Calculated properties

Within GGA-PBEsol, MgPt2AlGa [Fmm2, no. 42] is found to have a volume of 16.5 Å³/atom.